| Formula | Symmetry | Theory | Result |
|---|---|---|---|
| HfTi3 | P63/mmc | r2SCAN meta-GGA | imaginary part of the interband dielectric function at 3 eV 15; imaginary part of the interband dielectric function at 5 eV 7.9 |
| tetragonal GaIr4Sn3Y2 | P-4m2 | r2SCAN meta-GGA | imaginary part of the interband dielectric function at 0.5 eV 54; imaginary part of the interband dielectric function at 0.75 eV 41; imaginary part of the interband dielectric function at 1 eV 27; imaginary part of the interband dielectric function at 1.25 eV 24; imaginary part of the interband dielectric function at 1.5 eV 20; imaginary part of the interband dielectric function at 2 eV 16 |
| orthorhombic Ir2Rh | Immm | r2SCAN meta-GGA | imaginary part of the interband dielectric function at 3 eV 17; imaginary part of the interband dielectric function at 5 eV 4.5 |
| cubic Hf4Rh7Sn6 | Im-3m | r2SCAN meta-GGA | imaginary part of the interband dielectric function at 0.5 eV 12; imaginary part of the interband dielectric function at 0.75 eV 32; imaginary part of the interband dielectric function at 1 eV 28; imaginary part of the interband dielectric function at 1.25 eV 20; imaginary part of the interband dielectric function at 1.5 eV 34; imaginary part of the interband dielectric function at 2 eV 29 |
| ScCu8In3 | R3m | r2SCAN meta-GGA | imaginary part of the interband dielectric function at 3 eV 14; imaginary part of the interband dielectric function at 5 eV 6.5 |
| tetragonal Ba4YZn5 | P4/mmm | r2SCAN meta-GGA | imaginary part of the interband dielectric function at 0.5 eV 61; imaginary part of the interband dielectric function at 0.75 eV 38; imaginary part of the interband dielectric function at 1 eV 26; imaginary part of the interband dielectric function at 1.25 eV 19; imaginary part of the interband dielectric function at 1.5 eV 13; imaginary part of the interband dielectric function at 2 eV 11 |
| trigonal Pd3Ti4Zn2 | P-3m1 | r2SCAN meta-GGA | imaginary part of the interband dielectric function at 3 eV 12; imaginary part of the interband dielectric function at 5 eV 11 |
| Ti6Ni16Si7 | Fm-3m | r2SCAN meta-GGA | imaginary part of the interband dielectric function at 0.5 eV 103; imaginary part of the interband dielectric function at 0.75 eV 64; imaginary part of the interband dielectric function at 1 eV 38; imaginary part of the interband dielectric function at 1.25 eV 27; imaginary part of the interband dielectric function at 1.5 eV 32; imaginary part of the interband dielectric function at 2 eV 24 |
| monoclinic Ga8Mg3 | C2/m | r2SCAN meta-GGA | imaginary part of the interband dielectric function at 3 eV 11; imaginary part of the interband dielectric function at 5 eV 2.2 |
| tetragonal Mg2Rh9Zn | P4/mmm | r2SCAN meta-GGA | imaginary part of the interband dielectric function at 0.5 eV 112; imaginary part of the interband dielectric function at 0.75 eV 76; imaginary part of the interband dielectric function at 1 eV 67; imaginary part of the interband dielectric function at 1.25 eV 70; imaginary part of the interband dielectric function at 1.5 eV 52; imaginary part of the interband dielectric function at 2 eV 21 |
| tetragonal As4Ca2IrPd3 | P-4m2 | r2SCAN meta-GGA | imaginary part of the interband dielectric function at 0.5 eV 71; imaginary part of the interband dielectric function at 0.75 eV 50; imaginary part of the interband dielectric function at 1 eV 36; imaginary part of the interband dielectric function at 1.25 eV 25; imaginary part of the interband dielectric function at 1.5 eV 20; imaginary part of the interband dielectric function at 2 eV 11 |
| tetragonal BaGa2Zn2 | I4/mmm | r2SCAN meta-GGA | imaginary part of the interband dielectric function at 0.5 eV 30; imaginary part of the interband dielectric function at 0.75 eV 17; imaginary part of the interband dielectric function at 1 eV 19; imaginary part of the interband dielectric function at 1.25 eV 33; imaginary part of the interband dielectric function at 1.5 eV 32; imaginary part of the interband dielectric function at 2 eV 12 |
| tetragonal CoLa2SnY | P4/mmm | r2SCAN meta-GGA | imaginary part of the interband dielectric function at 0.5 eV 20; imaginary part of the interband dielectric function at 0.75 eV 25; imaginary part of the interband dielectric function at 1 eV 31; imaginary part of the interband dielectric function at 1.25 eV 25; imaginary part of the interband dielectric function at 1.5 eV 23; imaginary part of the interband dielectric function at 2 eV 16 |
| tetragonal AgLa2Pt4Sn3 | P-4m2 | r2SCAN meta-GGA | imaginary part of the interband dielectric function at 0.5 eV 59; imaginary part of the interband dielectric function at 0.75 eV 44; imaginary part of the interband dielectric function at 1 eV 26; imaginary part of the interband dielectric function at 1.25 eV 20; imaginary part of the interband dielectric function at 1.5 eV 15; imaginary part of the interband dielectric function at 2 eV 15 |
| orthorhombic GePt6Rh | Fmmm | r2SCAN meta-GGA | imaginary part of the interband dielectric function at 0.5 eV 128; imaginary part of the interband dielectric function at 0.75 eV 113; imaginary part of the interband dielectric function at 1 eV 77; imaginary part of the interband dielectric function at 1.25 eV 59; imaginary part of the interband dielectric function at 1.5 eV 47; imaginary part of the interband dielectric function at 2 eV 25 |
| tetragonal CaGaRh2Sn | P4/nmm | r2SCAN meta-GGA | imaginary part of the interband dielectric function at 3 eV 7.4; imaginary part of the interband dielectric function at 5 eV 5.1 |
| hexagonal Ga3Ni2Y | P6/mmm | r2SCAN meta-GGA | imaginary part of the interband dielectric function at 3 eV 13; imaginary part of the interband dielectric function at 5 eV 10 |
| orthorhombic Cu5La2Ni4 | Fmmm | r2SCAN meta-GGA | imaginary part of the interband dielectric function at 0.5 eV 89; imaginary part of the interband dielectric function at 0.75 eV 56; imaginary part of the interband dielectric function at 1 eV 43; imaginary part of the interband dielectric function at 1.25 eV 37; imaginary part of the interband dielectric function at 1.5 eV 26; imaginary part of the interband dielectric function at 2 eV 17 |
| rhombohedral Ag6Pt7 | R-3m | r2SCAN meta-GGA | imaginary part of the interband dielectric function at 3 eV 11; imaginary part of the interband dielectric function at 5 eV 5.1 |
| orthorhombic Ga2Hf3Ir2NiZn | Amm2 | r2SCAN meta-GGA | imaginary part of the interband dielectric function at 3 eV 18; imaginary part of the interband dielectric function at 5 eV 14 |
| tetragonal Al2Ni2Pd | P4/mbm | r2SCAN meta-GGA | imaginary part of the interband dielectric function at 0.5 eV 29; imaginary part of the interband dielectric function at 0.75 eV 35; imaginary part of the interband dielectric function at 1 eV 30; imaginary part of the interband dielectric function at 1.25 eV 22; imaginary part of the interband dielectric function at 1.5 eV 20; imaginary part of the interband dielectric function at 2 eV 14 |
| cubic Cu6LuO8 | Fm-3m | r2SCAN meta-GGA | imaginary part of the interband dielectric function at 3 eV 4.3; imaginary part of the interband dielectric function at 5 eV 2.6 |
| cubic B12BaSr | Fm-3m | r2SCAN meta-GGA | imaginary part of the interband dielectric function at 3 eV 5.8; imaginary part of the interband dielectric function at 5 eV 7.4 |
| Ca3Pd3Cu | Cmcm | r2SCAN meta-GGA | imaginary part of the interband dielectric function at 3 eV 7.6; imaginary part of the interband dielectric function at 5 eV 4.8 |
| tetragonal Ag2Mg2Sc5Zn | P4/mbm | r2SCAN meta-GGA | imaginary part of the interband dielectric function at 0.5 eV 72; imaginary part of the interband dielectric function at 0.75 eV 43; imaginary part of the interband dielectric function at 1 eV 40; imaginary part of the interband dielectric function at 1.25 eV 28; imaginary part of the interband dielectric function at 1.5 eV 21; imaginary part of the interband dielectric function at 2 eV 16 |
| tetragonal Al4Ta2Y | I4/mmm | r2SCAN meta-GGA | imaginary part of the interband dielectric function at 3 eV 13; imaginary part of the interband dielectric function at 5 eV 12 |
| YNi2Tl | Pmma | r2SCAN meta-GGA | imaginary part of the interband dielectric function at 3 eV 13; imaginary part of the interband dielectric function at 5 eV 6.4 |
| orthorhombic Bi2Pd6Te | Immm | r2SCAN meta-GGA | imaginary part of the interband dielectric function at 3 eV 14; imaginary part of the interband dielectric function at 5 eV 6.0 |
| Y2Au3Al4Ge | P-4m2 | r2SCAN meta-GGA | imaginary part of the interband dielectric function at 0.5 eV 64; imaginary part of the interband dielectric function at 0.75 eV 43; imaginary part of the interband dielectric function at 1 eV 33; imaginary part of the interband dielectric function at 1.25 eV 21; imaginary part of the interband dielectric function at 1.5 eV 18; imaginary part of the interband dielectric function at 2 eV 17 |
| HfTi2SnC | P4/mmm | r2SCAN meta-GGA | imaginary part of the interband dielectric function at 3 eV 17; imaginary part of the interband dielectric function at 5 eV 11 |
| rhombohedral Gd2Ni7 | R-3m | r2SCAN meta-GGA | imaginary part of the interband dielectric function at 0.5 eV 74; imaginary part of the interband dielectric function at 0.75 eV 59; imaginary part of the interband dielectric function at 1 eV 43; imaginary part of the interband dielectric function at 1.25 eV 37; imaginary part of the interband dielectric function at 1.5 eV 30; imaginary part of the interband dielectric function at 2 eV 24 |
| orthorhombic AuInSn2 | Cmcm | r2SCAN meta-GGA | imaginary part of the interband dielectric function at 0.5 eV 114; imaginary part of the interband dielectric function at 0.75 eV 87; imaginary part of the interband dielectric function at 1 eV 80; imaginary part of the interband dielectric function at 1.25 eV 57; imaginary part of the interband dielectric function at 1.5 eV 44; imaginary part of the interband dielectric function at 2 eV 25 |